DFT results

Calculations on electrons in CaAlTaO5 (C2/c) with HSE06 + spin-orbit coupling yield an absolute Seebeck coefficient S(T = 300 K) at doping level N = 1e+18 cm⁻³ of -574 μV K⁻¹, an absolute Seebeck coefficient S(T = 300 K) at doping level N = 1e+19 cm⁻³ of -378 μV K⁻¹, an absolute Seebeck coefficient S(T = 300 K) at doping level N = 1e+20 cm⁻³ of -203 μV K⁻¹ and an absolute Seebeck coefficient S(T = 300 K) at doping level N = 1e+21 cm⁻³ of -89 μV K⁻¹.
With r²SCAN + spin-orbit coupling, we obtain for holes in MgHg2S3 (Imm2) (remark: The undoped crystal's own electrons and holes change the coefficient by 10 μV/K or more up to 10¹⁸ per cm³ at 900 K, and the second set's often at heavier doping and lower temperature too. Those values hang on the gap, and on giving electrons and holes the same relaxation time. r2SCAN usually makes a gap too narrow. HSE06 gives these bands a gap of 1.53 eV) a maximum PF/τ at 300 K of 12 ×10¹⁰ W/(m K² s), a maximum PF/τ at 600 K of 37 ×10¹⁰ W/(m K² s) and a maximum PF/τ at 900 K of 62 ×10¹⁰ W/(m K² s).
Calculations on Ba$_{2}$CaCr$_{2}$O$_{6}$ (I4/mmm, no. 139) (at 300 K) with r²SCAN+U yield a phonon frequency at 50% of cumulative κ$_{lat}$ (grain size 100 nm) of 86 1/cm and a phonon frequency at 90% of cumulative κ$_{lat}$ (grain size 100 nm) of 316 1/cm.
Calculations on α-AgAlO$_{2}$ (at 600 K) with r2SCAN yield a κ$_{lat}$ (a axis) of 20 W m⁻¹ K⁻¹, a lattice thermal conductivity along [010] of 20 W m⁻¹ K⁻¹ and a phonon thermal conductivity parallel to c of 15 W m⁻¹ K⁻¹.
With HSE06, we obtain for GdP5 (P21/m) an ion-clamped dielectric constant of 10.4, an optical index n of 3.23, a n$_{max}$ − n$_{min}$ of 0.186, a R (below E$_{g}$) of 0.278 and an optical polarizability of 22.5 Å³ per formula unit.
Calculations on Co$_{3}$Ni (P6$_{3}$/mmc, no. 194) with r2SCAN yield a phonon free energy F$_{ph}$(50 K) of 40 meV/atom, a phonon free energy F$_{ph}$(100 K) of 39 meV/atom, a phonon free energy F$_{ph}$(200 K) of 26 meV/atom, a phonon free energy F$_{ph}$(298 K) of 4 meV/atom, a phonon free energy F$_{ph}$(600 K) of -106 meV/atom and a phonon free energy F$_{ph}$(1000 K) of -311 meV/atom.
Calculations on FeWN$_{2}$ (P6$_{3}$/mmc, no. 194) with r2SCAN yield a theoretical VBM–CBM gap of 0.00 eV.
With r2SCAN, we obtain for ordered Hg$_{0.5}$Cd$_{0.5}$O (R-3m, no. 166) an ω$_{LO}$,max of 706 1/cm.